Simulation summary

formula	case	method	remark	standard deviation over sites of the formation energy (charge -1) [eV]
chlorine interstitial (Cl_i) in a-In-Ga-Zn-O with In:Ga:Zn = 1:1:4	Fermi energy at E_C, chemical potential set by ½Cl2	DD-PBE0	a learned potential made the glass; not checked against measurements	0.28
Cl at an interstitial site in amorphous In-Ga oxide (In:Ga = 1:2 at. ratio)	Fermi energy at E_C, chemical potential set by ½Cl2	HISS	a learned potential made the glass; not checked against measurements	0.20